Ta(NMe2)5 adsorbed on Si(111), with one H on each top Si atom, molecular adsorption, coverage 0.87 nm⁻² | r2SCAN+rVV10 | closest nonbonded H···H contact between adsorbate and surface: 2.31 Å | largest-magnitude change in Ta-N bond length on adsorption (signed): 0.015 Å
CO adsorbed on Mo(110) precovered with 10.7 N per nm², 1.12 nm² cell | RPBE//rev-vdW-DF2 (remark: the same calculation in rev-vdW-DF2 missed its lab check on clean surfaces; the layer has a lower arrangement that the search missed) | binding energy to the surface (negative if bound): -0.49 eV | ΔΔE_ads vs. clean surface (positive = weaker binding): 0.96 eV